Calculated properties

Q: What does LAK on r2SCAN geometries give for Si3Ge (P-4m2) with Tl on 1.04% of the Si sites (3.8×10²⁰ cm⁻³) (ordered alloy, periodic array of neutral dopants, site beside 2 Si and 2 Ge, at the undoped r2SCAN lattice, site symmetry mm2, no spin-orbit coupling) (remark: not checked against measurements; another form is close in energy, and other methods may prefer it; its carriers are neither clearly free nor bound; the valence band edge is ill-defined)?
A: The calculated mean energy of the in-gap impurity band above the valence band maximum is 0.07 eV, the calculated energy of the in-gap impurity band bottom with respect to the valence band edge is -0.03 eV, the calculated maximum energy of the in-gap impurity band (IB), referenced to Ev is 0.25 eV, the in-gap impurity band filling is 62 %, the projection of the in-gap impurity band onto the Tl atom is 11 % and the total projected weight of the in-gap impurity states on Tl's neighbors is 22 %.

Q: What does LAK on r2SCAN+rVV10 geometries give for 2H-phase WSe2 (P63/mmc) with 2.08% C-for-Se substitution (dopant concentration 6.7×10²⁰ cm⁻³) (non-SOC calculation, bulk layered phase, ordered array of charge-neutral dopants, undoped lattice constants from r2SCAN+rVV10) (remark: not checked against measurements; the valence band edge is ill-defined)?
A: The calculated mean energy of the in-gap impurity band above the valence band maximum is 0.60 eV, the calculated energy of the in-gap impurity band bottom with respect to the valence band edge is 0.58 eV, the calculated maximum energy of the in-gap impurity band (IB), referenced to Ev is 0.65 eV, the in-gap impurity band filling is 0.0 %, the projection of the in-gap impurity band onto the C atom is 17 % and the total projected weight of the in-gap impurity states on C's neighbors is 10 %.

Task: estimate the TASK on r2SCAN geometries result for cubic SiC (3C, F-43m) doped with 7.6×10²⁰ cm⁻³ Mg (1.56% of the C sites) (neutral dopants in a periodic supercell, lattice constants fixed at the undoped r2SCAN values, 3m site symmetry, without SOC) (remark: not checked against measurements; another form is close in energy, and other methods may prefer it).
Answer: calculated mean energy of the in-gap impurity band above the valence band maximum 1.43 eV, calculated energy of the in-gap impurity band bottom with respect to the valence band edge 1.17 eV, calculated maximum energy of the in-gap impurity band (IB), referenced to Ev 1.64 eV, in-gap impurity band filling 100 %, projection of the in-gap impurity band onto the Mg atom 4 % and total projected weight of the in-gap impurity states on Mg's neighbors 40 %

Q: What does HSE06 on r2SCAN geometries give for O-substituted 4H-SiC (P63mc, dopant concentration 7.6×10²⁰ cm⁻³, 1.56% of C positions) (uncharged dopants in a regular array, each on a quasi-cubic site next to 4 silicon atoms, r2SCAN lattice as before doping, mirror-only site symmetry, SOC ignored) (remark: not checked against measurements; another form is close in energy, and other methods may prefer it)?
A: The calculated mean energy of the in-gap impurity band above the valence band maximum is 1.11 eV, the calculated energy of the in-gap impurity band bottom with respect to the valence band edge is 0.95 eV, the calculated maximum energy of the in-gap impurity band (IB), referenced to Ev is 1.16 eV, the in-gap impurity band filling is 100 %, the projection of the in-gap impurity band onto the O atom is 17 % and the total projected weight of the in-gap impurity states on O's neighbors is 38 %.